DFT results

Experimentally, HfO2 (phase not stated) has a smallest direct gap of 5.9 eV and a band gap of 5.68 eV. HSE06 gives HfO2 (hafnia) (No. 60) a theoretical least direct gap of 6.50 eV and a theoretical band gap with spin-orbit coupling of 6.47 eV.

HSE06 predicts that HfCa6S8 (No. 225) has a theoretical least direct gap of 3.30 eV, a theoretical band gap with spin-orbit coupling of 3.22 eV, a density of 3.10 g/cm³ and an energy above competing phases of -8 meV/atom.

HSE06 predicts that Lu4Sr3O9 (No. 146) has a theoretical least direct gap of 4.96 eV.

HSE06 gives SnMgTl2S4 (No. 121) a theoretical least direct gap of 1.45 eV.

HSE06 gives TiGe2O6 (No. 15) a theoretical least direct gap of 5.20 eV.

HSEsol predicts that BeHgTe2 (No. 122) has a theoretical least direct gap of 1.94 eV, a theoretical band gap with spin-orbit coupling of 1.62 eV, a density of 7.12 g/cm³ and an energy above competing phases of 18 meV/atom.

When CuN3 (I41/a) is measured, the band gap is 4.17 eV. When CuN3 (tetragonal, I41/a) is measured, the density is 3.26 g/cm³ (298 K). HSE06+D3 predicts that CuN3 (copper(I) azide) (No. 141) has a theoretical least direct gap of 2.71 eV, a density of 3.33 g/cm³ and an energy above competing phases of 698 meV/atom.

When ScCu3Se3 (trigonal, P-3) is measured, the density is 6.5 g/cm³ (X-ray). HSE06 predicts that ScCu3Se3 (No. 148) has a theoretical least direct gap of 1.91 eV, a density of 5.95 g/cm³ and an energy above competing phases of -10 meV/atom.

HSE06 gives ZnBeGe2As4 (No. 121) a theoretical least direct gap of 0.72 eV, a density of 5.11 g/cm³ and an energy above competing phases of 17 meV/atom.

HSE06+D3 predicts that IrPTe (No. 61) has a theoretical least direct gap of 1.75 eV, a density of 10.82 g/cm³ and an energy above competing phases of 50 meV/atom.

HSE06+D3 gives AlCd2CuTe4 (No. 121) a theoretical least direct gap of 2.03 eV, a density of 5.77 g/cm³ and an energy above competing phases of 14 meV/atom.

As measured, GaGeTe (R-3m) has a density of 5.46 g/cm³ (rhombohedral, calculated from lattice parameters, X-ray). HSE06+D3 predicts that GaGeTe (gallium germanium telluride) (No. 166) has a theoretical least direct gap of 0.91 eV, a density of 5.64 g/cm³ and an energy above competing phases of -1 meV/atom.

HSE06 predicts that Ta2CoZn2O8 (No. 15) has a theoretical least direct gap of 4.42 eV, a theoretical band gap with spin-orbit coupling of 4.28 eV, a density of 7.69 g/cm³ and an energy above competing phases of 17 meV/atom.

HSE06 predicts that ordered Hg0.8Zn0.2Te (No. 160) has a theoretical least direct gap of 0.22 eV.

HSE06 gives SnPb3Te4 (No. 221) a theoretical least direct gap of 0.36 eV.

HSE06 predicts that chalcopyrite SnBeAs2 has a theoretical least direct gap of 1.54 eV.